P213 PtAl(100) on Pnma Mg2SiO4(010) | r²SCAN+rVV10 with HSE06 band edges (remark: this method failed a lab check: a barrier's change between two metals on one substrate) | electron barrier 2.65 eV | hole barrier 4.13 eV
largely disordered NiZr gate electrode on zirconia, with 7 interfacial O atoms per nm² | r²SCAN with HSE06 band edges (remark: a learned potential made the glass; doubtful) | hole barrier 4.22 eV
crystalline Ru3Re on amorphous Al2O3 with 2 O/nm² between them | r²SCAN with HSE06 band edges (remark: a learned potential made the glass; doubtful) | hole barrier 3.561 eV
tetragonal lead titanate (210) covered by ThGe(100) | r²SCAN+rVV10 with HSE06 band edges (remark: this method failed a lab check: a barrier's change between two metals on one substrate) | electron barrier 0.27 eV | hole barrier 2.59 eV
monolayer Sb2Te3 on As(01-12) | r²SCAN+rVV10 with HSE06 band edges (remark: this method failed a lab check: a barrier's change between two contacts, against spectra) | electron barrier -0.032 eV | hole barrier 0.766 eV
La0.5Bi0.5AlO3/SrGeO3 on SrGeO3(001) | a dielectric-dependent hybrid with spin–orbit coupling (remark: this method failed a lab check: barrier for electrons) | electron barrier from the first layer into the second -2.084 eV
Nb3W on amorphous Al2O3 | r²SCAN with HSE06 band edges (remark: a learned potential made the glass; doubtful) | hole barrier 4.504 eV
tungsten(110) on top of TiAl-terminated Ti3AlN(111) (antiperovskite type) | r²SCAN+rVV10 | work of separation 5.81 J/m² | work of adhesion (at most twice the metal's surface energy) 5.81 J/m² | contact angle 61 degrees | spacing 2.17 Å
LaCuO2(01-12) covered by tantalum triselenide (10-2) | r²SCAN+rVV10 with HSE06 band edges (remark: this method failed a lab check: a barrier's change between two metals on one substrate) | electron barrier 2.79 eV | hole barrier 1.03 eV
largely disordered CrHf gate electrode on hafnium oxide | r2SCAN meta-GGA (remark: a learned potential made the glass) | work function of the parted electrode 3.575 eV | unrelaxed work of separation 4.003 J/m²
I-42d AgInS2(110) on I-42d CdGeAs2(110) | r²SCAN+rVV10 with dielectric-dependent hybrid r²SCAN band edges (remark: not checked against measurements) | valence offset (film less substrate) -1.00 eV | conduction offset (film less substrate) 0.30 eV
a-SiO2/mostly crystalline HfO2 interface with a 75/25 Ti/Te mixed-oxide layer | r²SCAN with HSE06's opening (remark: a learned potential made the glass) | calculated slab gap 4.099 eV